Calculated properties

Task: estimate the r²SCAN+rVV10 result for the reaction [C4H12NSi]* + Ru(tmm)(CO)3 → [C4H12NSi]Ru(tmm)(CO)2* + CO (Ru(tmm)(CO)3 = tricarbonyl(trimethylenemethane)ruthenium) at a full inhibitor layer of bis(dimethylamino)dimethylsilane (bound by SiMe2(NMe2)2 + H* → SiC4H12N* + C2H7N; 1.7 per nm²), less one molecule per cell, on amorphous HfO2 surface with an OH density of 6.7 nm⁻² (supercell area of 1.19 nm²) (remark: an unconfirmed saddle; one patch of a glass that a learned potential made).
Answer: transition-state Bader charge of the reacting N atom -1.41 e, transition-state Bader charge of the reacting Ru atom 0.87 e and transition-state Bader charge of the reacting C atom 1.09 e

Q: What does r²SCAN+rVV10 give for the reaction [C2H2N3]H* + Ru(EtCp)2 → [C2H2N3]Ru(EtCp)* + EtCpH (Ru(EtCp)2 = bis(ethylcyclopentadienyl)ruthenium) at a full inhibitor layer of 1,2,4-triazole (bound by triazole → C2H3N3*; 3.8 per nm²) on bare Ru(0001) surface (supercell area of 1.57 nm²)?
A: The transition-state Bader charge of the reacting N atom is -1.26 e, the transition-state Bader charge of the reacting H atom is 0.26 e, the transition-state Bader charge of the reacting Ru atom is 0.82 e and the transition-state Bader charge of the reacting C atom is -0.12 e.

Task: estimate the r²SCAN+rVV10 result for the reaction N-H* + MoCl5 → N-MoCl4* + HCl at a full inhibitor layer of benzoic acid (bound by PhCOOH + NH2* → C7H5O2* + NH3; 4.3 per nm²), less one molecule per cell, on amorphous Si3N4 with 4.3×10¹⁴ cm⁻² NH2 and 4.3×10¹⁴ cm⁻² NH (supercell area of 1.16 nm²) (remark: one patch of a glass that a learned potential made; the slab has a lower form).
Answer: transition-state Bader charge of the reacting N atom -1.87 e, transition-state Bader charge of the reacting H atom 0.41 e, transition-state Bader charge of the reacting Mo atom 2.10 e and transition-state Bader charge of the reacting Cl atom -0.45 e

Q: What does r²SCAN+rVV10 give for the reaction C6H18NSi2* + H2 → SiMe3(NHSiMe3) + H* at a full inhibitor layer of hexamethyldisilazane (bound by SiMe3(NHSiMe3) → Si2C6H18N* + ½ H2; 1.7 per nm²) on bare TiN(100) (1.78 nm² cell)?
A: The transition-state Bader charge of the reacting N atom is -2.12 e.

Q: What does r²SCAN+rVV10 give for the reaction N-H* + Ge2H6 → N-GeH2(GeH3)* + H2 on a-Si2N2O with NH2, OH and NH surface densities of 1.7, 3.4 and 3.4 nm⁻² (supercell area of 1.18 nm²) (remark: one patch of a glass that a learned potential made; the slab has a lower form)?
A: The transition-state Bader charge of the reacting N atom is -1.51 e and the transition-state Bader charge of the reacting Ge atom is 1.11 e.

Task: estimate the r²SCAN+rVV10 result for the reaction SiH4(g) + H* → SiH3* + H2(g) (exchange with a surface group; the molecule's H atom bonds to the surface group's H atom, and the rest of the molecule stays on the surface) at a surface N atom on H/AlN(000-1) (3/4 ML H, 1.00 nm² supercell).
Answer: transition-state Bader charge of the reacting N atom -2.27 e and transition-state Bader charge of the reacting Si atom 2.85 e

Q: What does r²SCAN+rVV10 give for the etch step NF3(g) → F (on 2 Cu) + NF2 (on 3 Cu) (NF3 breaking its N-F bond) on bare Cu(100) surface (cell area 1.01 nm²)?
A: The transition-state Bader charge of the reacting N atom is 0.69 e and the transition-state Bader charge of the reacting F atom is -0.37 e.

Task: estimate the r²SCAN+rVV10 result for the reaction NH3(g) → NH2* + H* (dissociative adsorption) at two neighbouring top atoms (bare C and bare C) on otherwise H-terminated 4H-SiC(000-1) (surface supercell of 0.98 nm²).
Answer: transition-state Bader charge of the reacting N atom -1.04 e and transition-state Bader charge of the reacting H atom 0.42 e